At the harmonic transition-state theory on optB88-vdW//rev-vdW-DF2 level, transfer of one H atom from adsorbed cyclo[CH₂CH₂CH₂CH₂CH₂] to the surface, giving cyclo[CH₂CH₂CH₂CH₂CH]*, on the silicon-terminated (111) facet of NiSi₂ (remark: the same calculation in rev-vdW-DF2 missed its lab check on barriers) shows a log10 of the forward rate coefficient in s⁻¹ at 200 °C of -3.0, a log10 of the forward rate coefficient in s⁻¹ at 300 °C of -0.4, a log10 of the forward rate coefficient in s⁻¹ at 400 °C of 1.4, a log10 of the reverse rate constant in s⁻¹ at 300 °C, per site at unit coverages of -3.5 and a common logarithm of the reaction probability per molecule striking the surface from the gas at 300 °C of -12.2.